First-principles data

According to DFT (PBEsol), a V$_{\mathrm{Se}}^{0}$ center (next to 4 Ni) in tetragonal PdNi$_{5}$Se$_{8}$ in I$\bar{4}$m2 (28-atom supercell) has a density of electronic states g(E) within roughly 0.4 eV on either side of the Fermi level of 0.561 states/eV per atom.
At the HSE12s level, Mo substituting for Cr (12-fold site) in Cr5P4 in I4/m (1 in 15) shows a density of electronic states g(E) within roughly 0.4 eV on either side of the Fermi level of 0.319 states/eV per atom.
At the DFT (r2SCAN) level, a Mn$_{\mathrm{Pd}}^{0}$ center (site 2 of 4) in tetragonal ZrMn$_{2}$Pd$_{9}$ in P4/mmm (24-atom supercell) shows a density of electronic states g(E) within roughly 0.4 eV on either side of the Fermi level of 0.480 states/eV per atom, a spin polarisation in the vicinity of the Fermi level of 6.58 %, a net spin magnetisation per cell of 22.76 μB and a maximum local spin moment of 4.143 μB.
According to DFT (PBEsol), Mn substituting for Nb in NbGe2 in P3212 (1 in 9) has a density of electronic states g(E) within roughly 0.4 eV on either side of the Fermi level of 0.388 states/eV per atom, a spin polarisation in the vicinity of the Fermi level of 1.10 % and a maximum local spin moment of 2.266 μB.
According to v2-sregTM, trigonal Ta$_{3}$TiC$_{2}$Sn$_{2}$ in P3m1 has a density of electronic states g(E) within roughly 0.4 eV on either side of the Fermi level of 0.479 states/eV per atom.
At the DFT (r2SCAN) level, a Te$_{\mathrm{P}}$ center in monoclinic W$_{3}$P in C2 (1 out of 8) shows a density of electronic states g(E) within roughly 0.4 eV on either side of the Fermi level of 0.591 states/eV per atom.
At the DFT (r2SCAN) level, a neutral Ti vacancy (next to 6 Ga, 2 Ti and 4 Zn) in Ti5Zn2Ga5 in C2/m (36-atom cell) shows a density of electronic states g(E) within roughly 0.4 eV on either side of the Fermi level of 0.588 states/eV per atom.
According to DFT (LDA), monoclinic MoVSeTe$_{3}$ in C2/m has a density of electronic states g(E) within roughly 0.4 eV on either side of the Fermi level of 0.646 states/eV per atom.
At the DFT (PBEsol) level, a Pd$_{\mathrm{Pt}}^{0}$ center (4-fold site) in orthorhombic Ca$_{2}$Pt$_{3}$PdSi$_{4}$ in C222 (30-atom supercell) shows a density of electronic states g(E) within roughly 0.4 eV on either side of the Fermi level of 0.425 states/eV per atom.
According to DFT (PBEsol), monoclinic Zr$_{3}$Ir$_{2}$NiZn$_{2}$Ga in Cm has a density of electronic states g(E) within roughly 0.4 eV on either side of the Fermi level of 0.635 states/eV per atom.
According to DFT (PBEsol), V substituting for Nb in NbRu2Ni in P4/mmm (1 in 8) has a density of electronic states g(E) within roughly 0.4 eV on either side of the Fermi level of 0.831 states/eV per atom.
At the hybrid DFT (HSE06) level, Br substituting for B in AlB2-type NbB2 in P6/mmm (25% Br) shows a density of electronic states g(E) within roughly 0.4 eV on either side of the Fermi level of 0.388 states/eV per atom.
According to HISS, a Ni$_{\mathrm{Co}}$ center in cubic MgTaRuCo in F$\bar{4}$3m (1 out of 8) has a density of electronic states g(E) within roughly 0.4 eV on either side of the Fermi level of 0.185 states/eV per atom.
According to HISS, CrIr2Rh in I4/mmm has a density of electronic states g(E) within roughly 0.4 eV on either side of the Fermi level of 0.657 states/eV per atom, a spin polarisation in the vicinity of the Fermi level of 20.61 % and a maximum local spin moment of 3.378 μB.
According to DFT (r2SCAN), monoclinic Zr$_{2}$CoS$_{4}$ in Cm has a density of electronic states g(E) within roughly 0.4 eV on either side of the Fermi level of 0.290 states/eV per atom, a spin polarisation in the vicinity of the Fermi level of -72.35 % and a maximum local spin moment of 1.293 μB.
At the DFT (LDA) level, Co5Ag3 in P3m1 shows a density of electronic states g(E) within roughly 0.4 eV on either side of the Fermi level of 1.032 states/eV per atom, a spin polarisation in the vicinity of the Fermi level of -62.26 % and a maximum local spin moment of 1.641 μB.
At the DFT (r2SCAN) level, monoclinic Ta$_{5}$S$_{8}$ in C2/m shows a density of electronic states g(E) within roughly 0.4 eV on either side of the Fermi level of 0.493 states/eV per atom.
At the DFT (PBEsol) level, an In$_{\mathrm{Y}}^{0}$ center in tetragonal Y$_{2}$Zn$_{2}$In in P4/mbm (30-atom supercell) shows a density of electronic states g(E) within roughly 0.4 eV on either side of the Fermi level of 0.694 states/eV per atom.
According to vdW-DF-cx, tetragonal V$_{4}$MnAl in P4/mmm has a density of electronic states g(E) within roughly 0.4 eV on either side of the Fermi level of 1.137 states/eV per atom.
According to OFR2, Nb5Se4 in I4/m has a density of electronic states g(E) within roughly 0.4 eV on either side of the Fermi level of 0.538 states/eV per atom.
At the r2SCAN+SOC level, a Hg$_{\mathrm{Al}}$ center in tetragonal TiNbMoAl in P4mm (1 out of 8) shows a density of electronic states g(E) within roughly 0.4 eV on either side of the Fermi level of 0.553 states/eV per atom.
According to r2SCAN+rVV10, a C$_{\mathrm{B}}$ center in rhombohedral Sr$_{2}$Pt$_{6}$BSb in R$\bar{3}$m (1 out of 4) (remark: doubtful) has a density of electronic states g(E) within roughly 0.4 eV on either side of the Fermi level of 0.309 states/eV per atom.
According to DFT (PBEsol), As substituting for N (site 1 of 6) in Ta3Nb4CN6 in P3m1 (16.7% As) has a density of electronic states g(E) within roughly 0.4 eV on either side of the Fermi level of 0.296 states/eV per atom.
According to DFT (r2SCAN), a Bi$_{\mathrm{Sb}}^{0}$ center in hexagonal Pt$_{2}$BiSb in P$\bar{6}$m2 (32-atom supercell) has a density of electronic states g(E) within roughly 0.4 eV on either side of the Fermi level of 0.471 states/eV per atom.